Task: estimate the DFT-HSE06 result for a Hg-on-Hf substitution in monoclinic HfO2 in P21/c, no. 14 (spin magnetic moments of 1 and 0 μB in charge states -3 and -4, respectively, metastable in charge state -3) (remark: one charge is never the lowest (negative U); it has rearranged away from the named sites; such values missed their lab check).
Answer: Franck–Condon relaxation energy in charge state -3 after a vertical transition from charge state -4 1.34 eV, S (q = -3, from the q = -4 geometry) 81, effective phonon energy at charge -3, -3/-4 configuration coordinate 14 meV, Franck–Condon relaxation energy in charge state -4 after a vertical transition from charge state -3 1.58 eV, S (q = -4, from the q = -3 geometry) 76 and effective phonon energy at charge -4, -3/-4 configuration coordinate 18 meV

Q: What does HISS give for substitutional Mg in Si (net magnetization 3 μB (q = +1), 2 μB (q = 0)) (remark: the spin is unsure; such values missed their lab check)?
A: The Franck–Condon relaxation energy in charge state +1 after a vertical transition from charge state 0 is 0.17 eV, the S (q = +1, from the q = 0 geometry) is 6.3, the effective phonon energy at charge +1, +1/0 configuration coordinate is 28 meV, the Franck–Condon relaxation energy in charge state 0 after a vertical transition from charge state +1 is 0.18 eV, the S (q = 0, from the q = +1 geometry) is 6.0 and the effective phonon energy at charge 0, +1/0 configuration coordinate is 30 meV.

Q: What does DD-r2SCAN give for Sn on Si's site in alpha-quartz SiO2 in P3221 (net spin 0 μB at charge 0 and 1 μB at charge -1) (remark: the same atoms are lower as another defect; such values missed their lab check)?
A: The Franck–Condon relaxation energy in charge state 0 after a vertical transition from charge state -1 is 2.33 eV and the Franck–Condon relaxation energy in charge state -1 after a vertical transition from charge state 0 is 1.85 eV.

Q: What does DFT-HSE06 give for a Rh-on-Si substitution in beta-Si3N4 in P63/m, no. 176 (net magnetization 1 μB (q = -4), 0 μB (q = -5)) (remark: an unsure charge correction; such values missed their lab check)?
A: The Franck–Condon relaxation energy in charge state -4 after a vertical transition from charge state -5 is 0.86 eV, the S (q = -4, from the q = -5 geometry) is 21, the effective phonon energy at charge -4, -4/-5 configuration coordinate is 34 meV, the Franck–Condon relaxation energy in charge state -5 after a vertical transition from charge state -4 is 0.97 eV, the S (q = -5, from the q = -4 geometry) is 19 and the effective phonon energy at charge -5, -4/-5 configuration coordinate is 44 meV.

Task: estimate the DD-r2SCAN result for a Co interstitial defect in 4H-SiC (spin magnetic moments of 2 and 1 μB in charge states +1 and 0, respectively, metastable in charge state +1) (remark: one charge is never the lowest (negative U); such values missed their lab check).
Answer: Franck–Condon relaxation energy in charge state +1 after a vertical transition from charge state 0 0.46 eV, S (q = +1, from the q = 0 geometry) 12, effective phonon energy at charge +1, +1/0 configuration coordinate 33 meV, Franck–Condon relaxation energy in charge state 0 after a vertical transition from charge state +1 0.45 eV, S (q = 0, from the q = +1 geometry) 11 and effective phonon energy at charge 0, +1/0 configuration coordinate 34 meV

Q: What does DFT-HSE06 give for a W interstitial defect in GaN (gallium nitride) (spin magnetic moments of 1 and 2 μB in charge states +3 and +2, respectively, metastable in charge state +2) (remark: such values missed their lab check)?
A: The Franck–Condon relaxation energy in charge state +3 after a vertical transition from charge state +2 is 0.73 eV, the S (q = +3, from the q = +2 geometry) is 33, the effective phonon energy at charge +3, +3/+2 configuration coordinate is 19 meV, the Franck–Condon relaxation energy in charge state +2 after a vertical transition from charge state +3 is 0.57 eV, the S (q = +2, from the q = +3 geometry) is 27 and the effective phonon energy at charge +2, +3/+2 configuration coordinate is 17 meV.